Calculated properties

PdPuZn in #74 by DFT-r2SCAN (remark: doubtful: it includes the strain energy of another functional's geometry) => E<sub>mix</sub> (ref. PuZn<sub>2</sub> and PuPd<sub>2</sub>, both Fd-3m) -60.82 meV atom⁻¹